According to PBEsol on rescaled r²SCAN geometries, interstitial B paired with Ru substituting for Cu in cubic Cu (Fm-3m) (periodic simulation cell of 108 sites) (remark: not checked against measurements; the lone B has another site of nearly the same energy) has an E_bind for the most energetically favourable geometry found (positive if bound) of 0.821 eV. According to RPBE on r²SCAN+rVV10 geometries, one Rh atom on free-standing monolayer 1H-MoTe2 with O in place of one Te of the upper face (remark: the same calculation in r2SCAN+rVV10 missed its lab check) has a binding energy at the most stable site, relative to the free atom (positive = bound) of 2.66 eV, a saddle-point energy for passing through, measured from the free-atom limit of -1.88 eV, a lowest-energy-site energy with respect to an adatom on the pristine monolayer of -0.16 eV and an energy at the top of the pass-through path measured from the adatom state on the pristine monolayer of 0.62 eV.